Calculated properties

With PBEsol on HSE06 geometries, we obtain for Te_Si-Fᵢ in diamond cubic Si (space group Fd3̄m) (charge 0, spin 1/2, about C3v symmetry, nucleus: Te with 4 Si at 2.61 to 2.90 Å, part of the defect, 2.61 Å from the atom with the most spin) (remark: the cell is far too small for this state; sensitive to the k-mesh) a net spin on the atom (in its Voronoi cell) of 0.031 electrons. With DD-PBE0 on HSE06 geometries, we obtain for the point defect Ta_Al in 2H-AlN (charge 0, spin 1, about C3v symmetry, nucleus: Al with 4 N at 1.87 to 1.91 Å, 3.31 Å from the atom with the most spin, mean of 3 alike) a net spin on the atom (in its Voronoi cell) of 0.013 electrons.